Relaxed structures from a DFT study of the reaction chd* → cyclo[CH2CHCHCHCHCH]* + H* on Rh(111) precovered with 6.0 Cl per nm²

They can include metastable forms and reference structures, such as a clean host or a free molecule. Learned potentials proposed many of the starting structures, and made any amorphous part.

A slab (Cl6Rh64), relaxed in rev-vdW-DF2 with the first 32 atoms held:
70
Lattice="10.7803 0 0 -5.3901 9.336 0 0 0 25" pbc="T T F"
Rh 0 1.556 6
Rh 2.695 1.556 6
Rh 5.39 1.556 6
Rh 8.085 1.556 6
Rh -1.347 3.89 6
Rh 1.347 3.89 6
Rh 4.043 3.89 6
Rh 6.738 3.89 6
Rh -2.695 6.224 6
Rh 0 6.224 6
Rh 2.695 6.224 6
Rh 5.39 6.224 6
Rh -4.043 8.558 6
Rh -1.348 8.558 6
Rh 1.348 8.558 6
Rh 4.043 8.558 6
Rh 1.347 0.778 8.2
Rh 4.043 0.778 8.2
Rh 6.738 0.778 8.2
Rh 9.433 0.778 8.2
Rh 0 3.112 8.2
Rh 2.695 3.112 8.2
Rh 5.39 3.112 8.2
Rh 8.085 3.112 8.2
Rh -1.347 5.446 8.2
Rh 1.347 5.446 8.2
Rh 4.043 5.446 8.2
Rh 6.738 5.446 8.2
Rh -2.695 7.78 8.2
Rh 0 7.78 8.2
Rh 2.695 7.78 8.2
Rh 5.39 7.78 8.2
Rh 5.389 0.001 10.342
Rh -0.004 0.009 10.383
Rh 1.347 2.335 10.355
Rh 4.035 2.327 10.394
Rh 6.738 2.34 10.419
Rh 9.428 2.335 10.359
Rh -2.691 4.667 10.377
Rh -0.008 4.681 10.358
Rh 2.682 4.668 10.385
Rh 5.386 4.669 10.36
Rh -4.044 7.014 10.388
Rh -1.35 6.997 10.417
Rh 1.352 7.01 10.36
Rh 4.052 6.999 10.417
Rh -2.693 9.328 10.362
Rh 2.689 9.331 10.359
Rh -0.012 1.561 12.503
Rh -1.368 3.913 12.536
Rh 1.373 3.888 12.53
Rh 4.026 3.88 12.523
Rh -1.331 8.55 12.543
Rh 1.331 8.573 12.518
Rh 2.698 1.555 12.556
Rh 5.38 1.583 12.561
Rh 8.07 1.55 12.563
Rh 6.726 3.866 12.557
Rh -2.67 6.236 12.557
Rh 0.012 6.245 12.564
Rh 2.71 6.218 12.57
Rh 5.359 6.24 12.56
Rh 4.03 8.55 12.564
Rh -4.029 8.556 12.555
Cl -0.066 3.261 14.403
Cl 6.729 5.447 14.409
Cl 5.263 0.153 14.462
Cl 1.835 0.431 14.531
Cl 8.797 0.368 14.538
Cl 1.418 6.328 14.546
